Computed values

1. α-cristobalite SiO2(101) with 4.9 single silanols per nm², loss peak (mostly the O-H stretch of hydrogen-bonded OH bonded to Si; the lower in wavenumber of 2 such) in the infrared difference spectrum (after less before, reacting groups only, field normal to the surface, 20 cm-1 line width) of the step Ge-O-H* + Hf(NMe2)4 → Ge-O-Hf(NMe2)3* + HNMe2 (earlier: GeCl4 binds at O-H and loses Cl as HCl, then H2O replaces the grafted group's Cl with OH, releasing HCl (three times)), 1.6 nm² cell: r2SCAN+rVV10 (remark: not checked against measurements; the product may have lower forms) lost infrared intensity, normalised to one cell and quoted for a single line of matching height 97 km/mol
2. BAs (F-43m) with 3.12% of the As atoms replaced by Te (1.1×10²¹ cm⁻³), periodic neutral impurities, r2SCAN lattice of the undoped host, spin-orbit coupling neglected: TASK on r2SCAN geometries (remark: not checked against measurements) height of the Fermi level above the conduction band bottom in the undoped crystal with the same free-electron density and a uniform neutralising background 0.313 eV
3. AlH(CH3)F adsorbed on Al/Ru-terminated RuAl(110): detailed balance with unit sticking on r2SCAN+rVV10//rev-vdW-DF2 (remark: the same calculation in rev-vdW-DF2 missed its lab check on binding energies; some starts fell apart, so it may be short-lived; the slab's lower magnetic state isn't used) base-10 logarithm of the desorption rate constant in s⁻¹ at 200 °C -15.2, base-10 logarithm of the desorption rate constant in s⁻¹ at 300 °C -9.6, base-10 logarithm of the desorption rate constant in s⁻¹ at 400 °C -5.7
4. amorphous Ga2O3, O atom (bonded to 3 Ga; 3.63 Å from the defect) at interstitial H (charge +1; as a hydroxyl; nearest metals Ga at 2.3 Å, Ga at 2.4 Å, Ga at 2.7 Å, Ga at 2.7 Å and Ga at 3.0 Å): LAK on r2SCAN geometries (remark: such values missed their lab check; a learned potential made the glass) C_Q(¹⁷O) 4.53 MHz
5. SiH2Cl2* → SiH2Cl* + Cl* on Ru/Si-terminated RuSi(110) (CsCl-type) with 14.4 Si per nm² already adsorbed, surface cell area 0.97 nm²: harmonic transition-state theory on RPBE//rev-vdW-DF2 (remark: the surface itself rearranges) 300 °C reverse rate constant per site at unit coverages, log10(k/s⁻¹) -2.4
6. diamond(111) with F on all top C atoms, one apiece, etch step (*C)3CF + F(g) → (*C)2CF2 + *C• (F• breaking the C-C back bond), 0.88 nm² surface cell: rev-vdW-DF2//r2SCAN+rVV10 (remark: not checked against measurements) adsorption energy of the reactant in the initial state, negative when bound -0.15 eV
7. reactant complex of the gas-phase ligand exchange MoO2(acac)2 + BH3 → MoH(O)2(acac) + BH2OC(CH3)(CHC(CH3)(O)), singlet; acac: acetylacetonate: ωB97X-D3(BJ) interatomic distance R(Mo-O) for the bond cleaved during the reaction 1.96 Å, molybdenum-oxygen bond order from Mayer analysis for the bond that the reaction breaks 1.12, interatomic distance R(B-H) for the bond cleaved during the reaction 1.22 Å, boron-hydrogen bond order from Mayer analysis for the bond that the reaction breaks 0.96, Mo–H distance (bond formed in the reaction) 3.48 Å, Mayer bond order of the Mo–H bond formed in the reaction 0.00
8. initially bare Si(111), with adatoms and rest atoms (2×2), after adsorbing 15.6 F per nm², 1.53 nm² cell: rev-vdW-DF2//r2SCAN+rVV10 (remark: a rebuilt layer, which a real surface needn't reach; r2SCAN+rVV10 missed its lab check on level shifts) change in the vacuum level from the unmodified surface, with potentials aligned deep in the slab 1.24 eV
9. amorphous indium gallium zinc oxide with an atomic ratio of In:Ga:Zn = 1:1:2, In atom (bonded to 5 O and 1 H; to 6 O without the defect; 2.02 Å from the defect) at an O vacancy holding two H (charge +2; as one H on metal and a hydroxyl; the missing O was bonded to 2 In and 2 Zn; nearest metals Zn at 1.9 Å, In at 2.2 Å, In at 2.5 Å, Zn at 2.6 Å and Ga at 3.3 Å): LAK on r2SCAN geometries (remark: such values missed their lab check, which had only other elements; a learned potential made the glass) nuclear quadrupole interaction constant C_Q(¹¹⁵In) 222 MHz
10. bare Co(0001), surface Co atom (bonded to 9 Co, and to C and W of the adsorbate; level with the adsorbate-free surface's top heavy atom) beside the adsorbed product of the step W(CO)5* → W(CO)4* + CO* (earlier: W(CO)6 dissociates at its bond to CO), coverage 1.19 per nm²: RPBE ΔSCF on r2SCAN+rVV10 geometries (remark: its lab check passed, but had no case like this; the product may have lower forms; about the mean of a spin-split line) Co 2p3/2 binding energy shift relative to the substrate peak 0.03 eV
11. layered hexagonal (held flat) AlN with Mg on 8.33% of the cation sites and Zr on 8.33% of the cation sites, clamped to the wurtzite phase's (0001) plane at +3% biaxial strain, one quasi-random Al40Mg4Zr4N48 cell: DFT (LDA) (remark: not checked against measurements) ΔE vs. wurtzite film 103.5 meV per formula unit
12. reaction Ni(tmeda)Cl2* → NiCl2* + tmeda* on Ni/Si-terminated NiSi(010) (axes b < a < c), tmeda: tetramethylethylenediamine: optB88-vdW//rev-vdW-DF2 (remark: this method puts whole depositions too far uphill) energy change of the surface reaction, each species adsorbed on its own -0.12 eV